At the ωB97M-V//ωB97X-D3(BJ) level, gaseous Ru(CH3)2F3 shows a ground-state spin multiplicity of 4.
According to ωB97M-V//ωB97X-D3(BJ), gaseous V(SiH3)3⁻ (rearranged, anion of: tris(silyl)vanadium) has a spin multiplicity of the ground state of 4.
According to ωB97M-V//ωB97X-D3(BJ), gaseous RuH(hfac)(CO)2⁻ (anion of: dicarbonyl(hexafluoroacetylacetonato)hydridoruthenium) has a spin multiplicity of the ground state of 2.
According to ωB97M-V//ωB97X-D3(BJ), gaseous NMe2⁺ (rearranged, cation of: dimethylaminyl radical) has a spin multiplicity of the ground state of 1.